DFT results

- monoclinic AlGaIn₂N₄ (Cm): HSE06@PBE calculated smallest direct gap 1.743 eV